the reaction CH2C(C)C(CHC)CHCHCC* → CCHCCHCHCC* + CH2CC* on Ru(10-11) by rev-vdW-DF2 (remark: not checked against measurements) => surface reaction energy ΔE, each adsorbate in its own cell -0.51 eV
the reaction Al(acac)(CH3)* → Al(CH3)* + acac* on Mo(321), acac: acetylacetonate by RPBE//rev-vdW-DF2 (remark: this method puts whole depositions too far uphill) => surface reaction energy ΔE, each adsorbate in its own cell -0.11 eV